Computed values

Q: What does MS-B86bl give for Sn2TiS3Se3 in R3 (remark: doubtful: it includes the strain energy of another functional's geometry)?
A: The enthalpy of formation is -0.54 eV/atom.

Task: estimate the DFT-r2SCAN result for rhombohedral TiSi3C4 in #160.
Answer: hole conductivity effective mass (directional harmonic mean) 0.701 m_0